- amorphous SiO2 with 4.1 OH per nm², etch step (*O)3Si(OH) + HF(g) + NH3(g) → (*O)3SiF + H2O(g) + NH3(g) (HF replacing OH, with NH3 as the proton's relay), at a site where one Si atom starts bonded to O at 1.60, O at 1.63, O at 1.64, O at 1.64 Å, 1.45 nm² cell: ωB97M-V//r2SCAN+rVV10 with a CCSD(T) cluster correction (remark: not checked against measurements; a proton is already shared or passed in the adsorbed state; one patch of a glass that a learned potential made; one site of one small amorphous model; the surface is metastable, as it has a lower form) co-adsorption energy of both molecules before reaction (negative if bound) -1.55 eV
- diffusion of the pair of substitutional S and a vacancy on Ni sites along the coincidence interface of NiAl(110) with Ta-terminated WC-type TaN(0001), 13:20 coincidence cell, rotation angle 16.1°, TaN strained by 1.5% and -0.6%: PBEsol (remark: the same calculation in r2SCAN missed its lab check; an idealized interface; a path might leave an antisite behind; a lower path may exist) ΔE<sub>m</sub> ([001]) 3.75 eV, ΔE<sub>m</sub> ([1-10]) 3.75 eV, lowest activation energy for migration along the boundary minus that in the bulk 1.06 eV, migration barrier in the easiest direction minus the bulk's, plus the segregation energy -1.36 eV
- atomic H on the Si-terminated hexagonal MoSi2(10-11) surface, 7 H adatoms per cell (9.8 nm⁻²), the most weakly bound one in its preferred site while the rest remain adsorbed: rev-vdW-DF2 h_H above the clean-surface top atomic plane -0.07 Å, nearest-neighbor H–Mo distance 1.73 Å, nearest-neighbor H–Si distance 2.11 Å, d_H–H (H atom to closest H) 2.16 Å, nearest-neighbor H–H distance between this atom and the rest of the layer 2.16 Å, q<sub>Bader</sub>(H) -0.28 e
- CHCCCHCCO* on Ir(100): rev-vdW-DF2 minimum bond length from adsorbed-species carbon to surface iridium 2.03 Å, maximum C–H bond distance in the adsorbate 1.10 Å, longest C-C bond length in the adsorbate 1.50 Å, C–O bond length in the adsorbate 1.21 Å
- non-crystalline In–Ga–Zn oxide with [In]:[Ga]:[Zn] = 2:1:3, O atom (bonded to 2 In and 1 Zn; 3.36 Å from the defect) at an O vacancy (charge 0; the missing O was bonded to 2 In and 2 Zn; nearest metals In at 1.6 Å, Zn at 1.8 Å, In at 2.3 Å, Zn at 2.5 Å and Zn at 3.4 Å): r2SCAN (remark: not checked against measurements; a learned potential made the glass; with the core hole its sign may differ) initial-state O 1s core-level binding energy shift relative to the O average in the defect-free film -0.45 eV, defect-induced initial-state shift in the O 1s binding energy of the same atom 0.09 eV
- the reaction Ti(CH3)Cl3* → TiCl3* + CH3* on Si-terminated C54-TiSi2(111) precovered with 3.7 N(CH3)2 per nm², 1.36 nm² cell: optB88-vdW//rev-vdW-DF2 (remark: the same calculation in rev-vdW-DF2 missed its lab check on clean surfaces' barriers; the barrier may be far too high, as the path may not begin at the reactant's lowest pose; it binds differently on the clean surface) ΔE<sub>a</sub>,app (covered − clean), with gas-phase reference states 0.94 eV
- amorphous In-Ga oxide (In:Ga = 1:1), O atom (bonded to 3 In; 2.47 Å from the defect) at interstitial H (charge -1; as H on metal; nearest metals In at 1.8 Å, In at 2.2 Å, In at 2.5 Å, Ga at 3.0 Å and Ga at 3.2 Å): HSE06 on r2SCAN geometries (remark: such values missed their lab check; a learned potential made the glass; usually not the lowest form at this charge) ¹⁷O NMR quadrupolar coupling parameter C_Q 4.98 MHz
- breakup of surface-bound HCOOH into adsorbed HCO and OH fragments on the (211) face of rhodium already carrying 2.8 CH<sub>2</sub>CHCH<sub>2</sub> per square nanometer, slab area 1.07 × 10⁻¹⁴ cm² per cell: r2SCAN+rVV10//rev-vdW-DF2 (remark: not checked against measurements; an adsorbed state may be short-lived; the slab's lower magnetic state isn't used) reaction energy E<sub>rxn</sub>, non-interacting separate adsorbates -0.55 eV
- zinc-blende InP [F-43m], In on P's site, charge +3, spin 1/2, about Cs symmetry, nucleus: P with 4 In at 2.49 to 2.57 Å, 4.51 Å from the atom with the most spin, mean of 2 alike: r2SCAN on HSE06 geometries (remark: this charge is never the stable one; the isotropic part lacks core polarization) ³¹P Fermi contact hyperfine constant 44.4 MHz, dipolar ³¹P hyperfine coupling T (A∥ = A<sub>iso</sub> + 2T) 18.0 MHz
- wurtzite AlN [P63mc], C on Al's site, net spin 1 μB at charge 0 and 0 μB at charge -1: HISS ΔQ (0/-1) 1.87 amu^½ Å, maximum ionic displacement between the 0 and -1 charge states 0.35 Å
- hafnium(IV) oxide [#29], carbon-on-oxygen substitution complexed with a carbon-on-oxygen substitution, charge +1, at a 4-fold site of O, C1 symmetry, local vibrational mode: the only one, mainly a stretch of C-C: HSE06 at r2SCAN's lattice (remark: its lab check passed, but had no case like this) vibrational frequency in the harmonic approximation 1627 cm⁻¹
- surface step Al(CH<sub>3</sub>)<sub>3</sub>(ads) → Al(CH<sub>3</sub>)<sub>2</sub>(ads) + CH<sub>3</sub>(ads) on Al/Ir-terminated IrAl(110) with a preadsorbed CH<sub>3</sub> coverage of 7.8 nm⁻², slab area 1.02 × 10⁻¹⁴ cm² per cell: harmonic transition-state theory on RPBE//rev-vdW-DF2 (remark: an adsorbed state may be short-lived; the surface itself rearranges; the layer rearranges into a higher form than its reference, and a lower one may exist; getting through the layer probably has a higher barrier; no saddle was found on the path; the reactant is unbound in this method, so this means little) base-10 logarithm of the forward reaction rate constant in s⁻¹ at 200 °C -23.4, base-10 logarithm of the forward reaction rate constant in s⁻¹ at 300 °C -17.6, base-10 logarithm of the forward reaction rate constant in s⁻¹ at 400 °C -13.5
- Fe_Ga near the interface of the SiO<sub>2</sub>-capped polar faces of GaN, 3.2 Å deep in GaN, interface 1, Ga-face (0001) GaN/SiO<sub>2</sub>: HSE06 (remark: one site in one model; one charge is only metastable) (+1/0) charge transition level above the VBM of GaN -0.11 eV
- OH-bearing amorphous Al<sub>2</sub>O<sub>3</sub>, rearranged, recoil ejection of Al(OH) from the surface, 17.14 eV center-of-mass recoil of Al(OH) along the outward normal, with its Al atom 1.63 Å below the highest atom and 3 Al-O bonds to the substrate, cell area 1.11 nm², T = 0 K, one trajectory: r2SCAN molecular dynamics (remark: a learned potential made the glass) potential energy gain after 83.8 fs 11.77 eV
- wurtzite BeO [P63mc], interstitial F, in the lowest form on its migration path: DD-r2SCAN (remark: a rival form or path lies close; not checked against measurements) trace of the relaxation volume tensor for q = +1, E<sub>F</sub> at the VBM 12.2 Å³, trace of the relaxation volume tensor for q = +1, E<sub>F</sub> at the CBM 20.3 Å³
- amorphous ternary oxide containing indium and zinc in a mole ratio of 5 to 1, O atom (of those within 4 Å) whose 1s level changes most at an O vacancy holding one H (charge +1): LAK ΔSCF on r2SCAN geometries (remark: not checked against measurements; a learned potential made the glass; some sites include a lasting rearrangement of the glass) 1σ spread of the O 1s core-level binding-energy shift over 21 sites 0.30 eV
- HfAl<sub>2</sub>O<sub>5</sub> in non-crystalline form, reaction Al-O + H2 → Al-H + H-O of one molecule with one Al-O bond, representative scissile bond of 1.82 Å, attacked Al center 5-fold coordinated by O, departing O 3-fold by Al, angled 98° and 132° from that bond: r2SCAN+rVV10 (remark: this method missed its lab check on reaction energies; a learned potential made the glass; other bonds change too; the search is unsure in glasses with a metal; the attacked bond doesn't fully break) product-state energy with the free molecule plus empty glass as the zero of energy (negative = more stable) 1.52 eV
- H-terminated Si(110) (one H per surface Si atom), etch step (*Si)(*SiH)SiH2 → the surface without it + SiH2(g) (SiH2 leaving; once the site has reacted with 1 H2), simulation box with 1.25 nm² in-plane area: r2SCAN+rVV10 dipole moment change Δμ<sub>z</sub> per cell (z pointing out of the surface, after minus before the step, any volatile product removed) 0.01 e Å
- amorphous InGaZnO<sub>4</sub> generated with a cooling rate of 270 K/ps, O atom (bonded to 3 In and 1 Zn; to 4 In and 1 Zn without the defect; 3.03 Å from the defect) at an O vacancy with one H 3.5 Å away (charge -1; as H on metal; the missing O was bonded to 1 In and 3 Zn; the metals nearest to the vacant site are In at 1.6 Å, In at 1.8 Å, Zn at 2.0 Å, Zn at 3.6 Å and In at 3.9 Å): HSE06 on r2SCAN geometries (remark: such values missed their lab check; a learned potential made the glass; metals trap two of the electrons, and in HSE06 such forms are almost never as stable as charge +1; includes a lasting rearrangement of the glass) ¹⁷O NMR quadrupolar coupling parameter C_Q 4.18 MHz
- gaseous WMe, name: methyltungsten: binary-encounter-Bethe (BEB) theory on Hartree-Fock orbitals with an ωB97M-V threshold (remark: not checked against measurements) k<sub>iz</sub> (Maxwellian, T<sub>e</sub> = 2 eV) 1.1e-15 m³/s, k<sub>iz</sub> (Maxwellian, T<sub>e</sub> = 3 eV) 5.8e-15 m³/s
- uncovered (100) face of Si<sub>0.5</sub>Ge<sub>0.5</sub>, reconstructed into asymmetric dimers with primitive (2×2) periodicity, surface Ge atom (bonded to Si and 2 Ge, and to Si of the adsorbate; 0.4 Å below the adsorbate-free surface's top heavy atom) beside intact adsorbed Si2Cl6, areal coverage of 0.82 per square nanometer: HSE06 ΔSCF on r2SCAN+rVV10 geometries (remark: its lab check passed, but had no case like this; one random arrangement of the alloy; a 3p hole stands in for the 3d one; at best metastable, as a reacted form is lower) E<sub>B</sub>(Ge 3d5/2) (adsorbate-free surface E<sub>vac</sub> = 0, calibrated to one experimental line) 34.08 eV, XPS chemical shift of Ge 3d5/2 from the substrate component 0.14 eV
- reaction ScCp2* → Sc(Cp)* + (Cp)* on Sc/Si-terminated ScSi(010) (axes c < a < b): optB88-vdW//rev-vdW-DF2 (remark: the same calculation in rev-vdW-DF2 missed its lab check; DFT didn't follow the whole path) forward activation barrier from the adsorbed reactant 1.18 eV
- adsorbate-free β-Ga<sub>2</sub>O<sub>3</sub>(010), surface Ga atom (bonded to 3 O, and to O of the adsorbate; 0.1 Å below the adsorbate-free surface's top heavy atom) beside intact adsorbed EtOH, areal coverage of 0.73 per square nanometer: r2SCAN ΔSCF on r2SCAN+rVV10 geometries (remark: its lab check passed, but had no case like this; the surface is metastable, as it has a lower form) XPS chemical shift of Ga 2p3/2 from the substrate component -0.16 eV, Ga 2p3/2 BE shift from the substrate line (initial-state part only) -0.23 eV, final-state (screening) contribution to the Ga 2p3/2 binding energy shift from the substrate line 0.07 eV
- the aqueous cleavage of the Si-O bond of Si(OH)2-O in the ring Si(OH)2O(SiH2O)3 (a cluster model of SiO2) by two HF, 3 further explicit waters, etchant at 1 mol/L, its parts already together, associative path: PBE0-D3(BJ)/SMD//B3LYP-D4 (remark: this method missed its lab check; the change with temperature is unreliable) lg(k/s⁻¹) per bond from Eyring theory at 80 °C and c(preassociated etchant) = 1 mol/L 2.3
- reaction of the silicon oxynitride model cluster Si(OSiH<sub>3</sub>)<sub>2</sub>(NH<sub>2</sub>)-NHSiH<sub>3</sub> with H<sub>3</sub>PO<sub>4</sub> and H<sub>3</sub>O⁺ in water to break the Si–N bond, 3 more waters included explicitly, 1 mol dm⁻³ etchant with its components already associated, proceeds associatively: ωB97M-V/SMD//B3LYP-D4 (remark: this method missed its lab check; the change with temperature is unreliable; probably overstates the barrier, as another protonated group would leave first; ωB97M-V's Si-N barriers are far below those from measured etch rates) Δ‡G at 80 °C (greatest increase from the reactants or any preceding local minimum) 18.4 kJ mol⁻¹, lg(k/s⁻¹) per bond from Eyring theory at 80 °C and c(preassociated etchant) = 1 mol/L 10.2, Δ‡G at 160 °C (greatest increase from the reactants or any preceding local minimum) 26.5 kJ mol⁻¹, lg(k/s⁻¹) per bond from Eyring theory at 160 °C and c(preassociated etchant) = 1 mol/L 9.8
- reaction Ti(N(CH3)2)2Cl2* → Ti(N(CH3)2)2Cl* + Cl* on Al-terminated Al3Ti(110) precovered with 2.9 N(CH3)2 per nm², slab area 1.4 × 10⁻¹⁴ cm² per cell: RPBE//rev-vdW-DF2 (remark: the layer rearranges into a higher form than its reference, and a lower one may exist; the barrier may be too high, as the path starts above the reactants' lowest state; the program warned about an electronic state; the reactant is unbound in this method, so this means little) forward activation barrier from the adsorbed reactant 0.75 eV
- 4H-SiC(000-1) with one H on each top C atom, after adsorbing 1.0 O per nm², periodic surface cell, 0.98 nm² in area: r2SCAN+rVV10 (remark: a rebuilt layer, which a real surface needn't reach; on the hexagonally stacked one of this polytype's two terraces) number of broken back bonds per cell 3
- gaseous VO((CH3)3CNH)Cl2: ωB97X-D3(BJ) μ 4.92 D
- adsorbate-free Cu(111), surface Cu atom (bonded to H and 9 Cu; 0.1 Å above the adsorbate-free surface's top heavy atom; one of 3 alike) beside the adsorbed product of the step BH3 → BH2* + H*, areal coverage of 1.14 per square nanometer: r2SCAN ΔSCF on r2SCAN+rVV10 geometries (remark: its lab check passed, but had no case like this; the product may have lower forms) BE(Cu 2p3/2) relative to the Fermi edge with single-line experimental calibration 932.68 eV, XPS chemical shift of Cu 2p3/2 from the substrate component -0.12 eV, Cu 2p3/2 BE shift from the substrate line (initial-state part only) -0.16 eV, final-state (screening) contribution to the Cu 2p3/2 binding energy shift from the substrate line 0.04 eV
- CH<sub>3</sub>CH<sub>2</sub>I(ads) → CH<sub>2</sub>CH<sub>2</sub>I(ads) + H(ads) on Mo(110) at a N(CH<sub>3</sub>)<sub>2</sub> precoverage of 4.5 nm⁻², slab area 1.12 × 10⁻¹⁴ cm² per cell: harmonic transition-state theory on rev-vdW-DF2 (remark: this method missed its lab check on clean surfaces' barriers; the layer rearranges into a higher form than its reference, and a lower one may exist; a lower path, on which other bonds change too, may exist; may be too fast, as any rise to the separated fragments isn't counted; a reactant or product has no intact minimum) log10(reaction probability per collision from the gas) at 300 °C, site blocking by the layer ignored -6.8
- Re [P63/mmc], in shear on (10-10) along [-12-10], other stresses relaxed: r2SCAN (remark: in r2SCAN the structure is unstable, or nearly so, even before it's strained) change in volume when sheared to 1.4% strain 0.0 %, change in volume when sheared to 3.5% strain 0.1 %, change in volume when sheared to 7% strain 0.2 %, change in volume when sheared to 10.5% strain 0.5 %, change in volume when sheared to 12.2% strain 0.6 %, change in volume when sheared to 14% strain 0.7 %
- adsorbate-free Ru(0001), O atom (bonded to C and Hf, and to Ru of the surface) of intact adsorbed Hf(MeCp)2Me(OMe), areal coverage of 0.63 per square nanometer: r2SCAN on r2SCAN+rVV10 geometries (remark: partly dissociated, with a bond stretched by over 18%; at best metastable, as a reacted form is lower) O Bader charge (ground state) -1.18 e, final-state partial charge on O from Bader analysis, including the charge of the core hole -0.74 e, Bader electrons gained by the adsorbate upon core-hole creation (overestimates the charge transfer) 0.63